DFT results

## gaseous ClO, name: chlorine monoxide
ωB97X-D3(BJ) results
O–Cl distance: 1.563 angstrom

## Ta-terminated rock-salt TaN(111) / C11b MoSi2(110) junction, stacking from bottom to top, 7:3 coincidence cell, strain ≤ 2.6%, close-packed rows rotated by 19° from one crystal to the next
DFT-r2SCAN results
remark: an idealized interface
interlayer spacing (between the lower TaN and the upper MoSi2): 2.32 Å
shortest N–Si distance across the lower TaN/upper MoSi₂ interface: 3.58 angstrom
shortest N–Mo distance across the lower TaN/upper MoSi₂ interface: 3.67 angstrom
shortest Ta–Si distance across the lower TaN/upper MoSi₂ interface: 2.48 angstrom
shortest Ta–Mo distance across the lower TaN/upper MoSi₂ interface: 2.66 angstrom

## clean Si(001)-(2×1) with a top layer of As, reaction Al (adatom) + As (top layer) → Al (top layer) + As (adatom) (an adatom's exchange into the top layer), A = 2.36 nm² per surface cell
HSE06-D3(BJ)//r2SCAN+rVV10 results
remark: not checked against measurements
ΔE_rxn: 0.46 eV

## α-cristobalite SiO2(101) with 4.9 single silanols per nm², band of the C-H stretch of CH2 bonded to C and N (the higher in wavenumber of 2 such; one mode per cell) at the reacting site after the step O-H* + Hf(NEtMe)4 → O-Hf(NEtMe)3* + HNEtMe, 1.6 nm² cell
rev-vdW-DF2 results
remark: not checked against measurements; the product may have lower forms
absolute IR intensity A per cell (E-field perpendicular to the surface): 3.1 km/mol

## BAs [No. 216], 30-degree Shockley partial, Burgers vector 1/6⟨112⟩, line along ⟨110⟩, glide plane (111), core structure: shuffle set, without the glide set's core column, dipole array with cores 16 Å apart
HSE06 on r2SCAN geometries results
remark: not checked against measurements
total energy per unit length of dislocation line, E_core + Eel + ESF, As/B core average: 1.382 eV/Å

## reaction TeH(CH=CH2)(g) + e⁻ → TeH⁻(g) + C₂H₃(g)
CCSD(T)//ωB97X-D3(BJ) results
remark: not checked against measurements
thermodynamic threshold energy at 0 K: 0.56 eV

## H-passivated Si(110) (one H per top Si atom) in which 7.2 H/nm² have been swapped for Cl, removal of one surface atom as SiCl4(g), surface area of 1.25 nm² per cell
r2SCAN+rVV10 results
remark: not checked against measurements; an upper bound
removal energy at the easiest site found, with any ligands taken from the surface: 4.19 eV

## amorphous In-Zn oxide (In:Zn = 1:3), O atom (bonded to 1 In and 3 Zn; 2.56 Å from the defect) at an O vacancy holding two H (charge 0; as two H on metals; the missing O was bonded to 2 In and 2 Zn; nearest metals Zn at 1.9 Å, Zn at 2.3 Å, In at 2.4 Å, In at 2.6 Å and Zn at 2.7 Å)
HSE06 on r2SCAN geometries results
remark: such values missed their lab check; a learned potential made the glass; includes a lasting rearrangement of the glass; the sign means little, as η is near 1
¹⁷O quadrupolar coupling constant C_Q: -2.79 MHz

## monoclinic ZrO₂ [No. 14], Os_Zr defect, μ_tot(q = +2) = 2 μB, μ_tot(q = +1) = 3 μB
DFT-HSE06 results
ΔQ (+2/+1): 4.78 amu^½ Å
peak atomic displacement for the +2/+1 charge-state pair: 0.52 angstrom

## the reaction Al(CH3)Cl2* → Al(CH3)Cl* + Cl* on Mo(321)
harmonic transition-state theory on RPBE//rev-vdW-DF2 results
remark: the saddle is mainly another motion than the bond's breaking; further bonds break past the saddle
log10 of the rate constant of the forward reaction in s⁻¹ at 200 °C: 13.0
log10 of the rate constant of the forward reaction in s⁻¹ at 300 °C: 13.1
log10 of the rate constant of the forward reaction in s⁻¹ at 400 °C: 13.1
log10(k_rev/s⁻¹) at 300 °C, per site at unit coverages: 6.8
log10 of the reactive sticking probability at 300 °C: 0.0

## gas-phase reaction SiCl2I2 → SiCl2 + I2
transition-state theory on ωB97M(2)//PBE0-D3(BJ) with Lindemann falloff results
remark: the same calculation in ωB97M-V missed its lab check on main-group rates; the program warned about an electronic state
log₁₀ of the unimolecular rate constant k_uni (s⁻¹) at 300 °C in 100 Pa of N₂: -16.3

## gaseous NiCl2(C2H4), name: dichloro(ethylene)nickel
ωB97M-V//ωB97X-D3(BJ) results
remark: the singlet is spin-contaminated, so the true gap may differ much
singlet–triplet splitting ΔEST (singlet minus triplet, no ZPE): 0.46 eV

## amorphous InGaZnO4 (cooled at 270 K/ps), O atom (bonded to 2 In and 1 Ga; 3.09 Å from the defect) at an O vacancy holding one H (charge -1; as H on metal; the missing O was bonded to 2 In and 2 Zn; nearest metals Zn at 1.8 Å, In at 2.1 Å, Zn at 2.1 Å, In at 2.4 Å and Ga at 3.3 Å)
HSE06 on r2SCAN geometries results
remark: such values missed their lab check; a learned potential made the glass; it may ionize in a larger cell; metals trap two of the electrons, and in HSE06 such forms are almost never as stable as charge +1
¹⁷O quadrupolar coupling constant C_Q: 5.04 MHz

## amorphous In-Ga oxide (In:Ga = 1:5), Ga atom (bonded to 4 O; 2.76 Å from the defect) at an O vacancy holding one H (charge +1; as H on metal; the missing O was bonded to 3 Ga; nearest metals Ga at 1.8 Å, Ga at 2.2 Å, Ga at 2.3 Å, Ga at 2.8 Å and Ga at 3.4 Å)
HSE06 on r2SCAN geometries results
remark: such values missed their lab check; a learned potential made the glass
⁷¹Ga C_Q: 22.0 MHz

## sublimation Al2(C6H12NO)2(Me)4(s) → Al2(C6H12NO)2(Me)4(g) (C6H12NO has SMILES CC([O-])=NC(C)(C)C), molecular crystal, space group C2
rev-vdW-DF2 results
remark: this method missed its lab check on differences between like compounds
zero-point energy change on sublimation: -5.2 kJ/mol

## the Σ9 (221)[1-10] symmetric tilt grain boundary in fcc Al
DFT-PBEsol results
remark: not checked against measurements
work of separation per unit area: 1.70 J/m2

## Ir(111), with a quarter layer of O in fcc hollows (2×2), O atom (bonded to Mo) of intact adsorbed MoO2Cl2, coverage 0.98 per nm²
RPBE ΔSCF on r2SCAN+rVV10 geometries results
remark: its lab check passed, but had no case like this; a bond of the surface opens
binding energy of the O 1s photoemission line (zero at the Fermi level, calibrated using one measured line): 529.73 eV

## NiAl [Pm-3m], free-standing 1.49 nm diameter [111] nanowire, 74 atoms per repeat, as Al37Ni37
DFT-r2SCAN results
remark: this method missed its lab check on elements' work functions
workfunction ϕ: 4.76 eV

## the gas-phase insertion InCl3 + SiF2 → In(SiClF2)Cl2
ωB97M-V//ωB97X-D3(BJ) results
heat of reaction ΔH at 298 K: -145.2 kJ/mol
molar Gibbs energy change on reaction at 100 °C and a pressure of 1 bar: -89.7 kJ/mol
molar Gibbs energy change on reaction at 200 °C and a pressure of 1 bar: -74.1 kJ/mol
molar Gibbs energy change on reaction at 300 °C and a pressure of 1 bar: -58.6 kJ/mol
molar Gibbs energy change on reaction at 400 °C and a pressure of 1 bar: -43.1 kJ/mol

## clean TiN(100), reaction [C4H10O3P]* + Ru(dmbd)(CO)3 → [C4H10O3P]Ru(dmbd)(CO)2* + CO (Ru(dmbd)(CO)3 = tricarbonyl(2,3-dimethylbutadiene)ruthenium) at a full inhibitor layer of butylphosphonic acid (bound by BuPO3H2 → PC4H10O3* + ½ H2; 5.6 per nm²), surface cell area 1.78 nm², p = 10 Pa
transition-state theory on r2SCAN+rVV10 results
remark: not checked against measurements; from a constrained structure, not a true saddle; with estimated vibrations
Arrhenius activation energy referenced to the adsorbed state at 250 °C: 7.26 eV
log10 of the forward prefactor in s⁻¹ at 250 °C, with the adsorbed state as the initial state: 11.1
log10(k/s⁻¹) from the adsorbed state at 250 °C: -58.9
base-10 logarithm of the reactive sticking coefficient, 250 °C: -74.2

## the gas-phase dissociative ionization e⁻ + Et2S → CH3CH2SCH2⁺ + CH3 + 2 e⁻, parent molecule: diethyl sulfide
CCSD(T)//ωB97X-D3(BJ) results
remark: not checked against measurements
thermodynamic threshold energy at 0 K: 10.26 eV

## Ti(CH3NCH2)(N(CH3)2) adsorbed on Si-terminated C54-TiSi2(111)
rev-vdW-DF2 results
shortest Ti–Si bond length between adsorbate and surface: 2.65 angstrom
shortest adsorbate-surface Ti-Ti bond length: 2.71 angstrom
shortest C–Ti bond length between adsorbate and surface: 2.47 angstrom
shortest N–Si bond length between adsorbate and surface: 1.83 angstrom
d_Ti–C of the adsorbed species: 2.16 angstrom
max. Ti-N bond length (adsorbate): 2.19 angstrom

## initially bare Ru(0001), after adsorbing 4.0 Cl per nm², 0.76 nm² cell
r2SCAN+rVV10 results
remark: from a provisional projection
mean chlorine–ruthenium ICOHP for added chlorine bound to 3 ruthenium atoms in a face-centered cubic hollow site: -1.81 eV
bond order (ICOBI) averaged over the bonds from added Cl in a face-centred cubic (fcc) hollow to its 3 Ru neighbours: 0.26

## hydrogen–mercury neutral-atom pair in isolation, unrestricted formalism, lowest electronic state obtained
scalar-relativistic r2SCAN results
S² expectation value at an internuclear distance of 0.3 Å: 0.75
S² expectation value at an internuclear distance of 0.35 Å: 0.75
S² expectation value at an internuclear distance of 0.4 Å: 0.75
S² expectation value at an internuclear distance of 0.45 Å: 0.75
S² expectation value at an internuclear distance of 0.5 Å: 0.75
S² expectation value at an internuclear distance of 0.6 Å: 0.75